Calculated properties

crystal, space group, case, functional, remark, result
Cr₃Fe intermetallic, "Fm3̄m, #225", -, r2SCAN, not the ground state, density of states within about 0.4 eV of the Fermi level 0.987 states/eV per atom; spin polarisation near the Fermi level 45.53 %; largest spin moment on one atom 2.035 μB
hexagonal ReB2, P63/mmc, "W substituting for Re, 1 in 8", r2SCAN, -, density of states within about 0.4 eV of the Fermi level 0.212 states/eV per atom
iron nickel boride FeNiB₂, "Pmc2₁, #26", -, r2SCAN, -, density of states within about 0.4 eV of the Fermi level 0.354 states/eV per atom
strontium iridium oxide SrIrO₃, "Cmcm, #63", -, PBE, -, density of states within about 0.4 eV of the Fermi level 0.470 states/eV per atom; spin polarisation near the Fermi level -9.91 %; largest spin moment on one atom 0.217 μB